Computed values

Calculations on gold on the cadmium site (Au_Cd) in wurtzite CdS with r2SCAN+rVV10 yield a QTAIM charge of the Au atom with the defect in the -1 charge state of 0.11 e.
Calculations on an Au substitutional on Dy in bixbyite dysprosium oxide (on the 24d site with 6 O neighbours at a mean 2.28 Å) with r2SCAN meta-GGA (remark: this charge state isn't settled) yield a QTAIM charge of the Au atom with the defect in the +3 charge state of 1.11 e.
Calculations on a gold interstitial (Auᵢ) in ordered Hf₀.₅Zr₀.₅O₂ [P1̄] (atomically ordered alloy) with r2SCAN meta-GGA (remark: this charge state isn't settled) yield a QTAIM charge of the Au atom with the defect in the -2 charge state of -0.62 e and a QTAIM charge of the Au atom with the defect in the -3 charge state of -0.89 e.
With r2SCAN meta-GGA, we obtain for gold on the gallium site (Au_Ga) in luzonite-type Ga₀.₇₅Al₀.₂₅As (atomically ordered alloy) a QTAIM charge of the Au atom with the defect in the -1 charge state of -0.26 e and a QTAIM charge of the Au atom with the defect in the -2 charge state of -0.33 e.